At the DD-RSH-CAM level, K2Be2PAs (P-6m2) shows a theoretical band gap of 1.91 eV.